We ran DFT (r2SCAN) on oxygen vacancy near the a-HfO2/a-In2O3 interface (at a depth of 6.5 Å in amorphous In2O3 from interface 2, 4-fold coordinated by In) (remark: one site in one model; one charge is only metastable; the glass itself may hold the carrier; not converged with the cell's size; a lower structure may be missing; the same calculation in HSE06 missed its lab check) and found that its transition level above valence band of amorphous In2O3 (+2/+1) is 2.06 eV and its transition level above valence band of amorphous In2O3 (+2/0) is 1.64 eV.